Computed values

α-cristobalite SiO2(101) with 4.9 single silanols per nm², reaction O-SiMe3* + InMe3 → O-InMe2* + SiMe4 (inhibitor's displacement; following O-H* + SiMe3(NMe2) → O-SiMe3* + HNMe2; the grafted Si is bonded to one O of the surface), 1.63 nm² cell by r2SCAN+rVV10 → TS distance between the In and O atoms that become bonded 4.37 Å, TS distance between the Si and C atoms that become bonded 2.29 Å, d(Si–O) at the TS (bond cleaved) 1.85 Å, d(In–C) at the TS (bond cleaved) 2.33 Å, lower bound on the imaginary frequency of the transition state 330 cm-1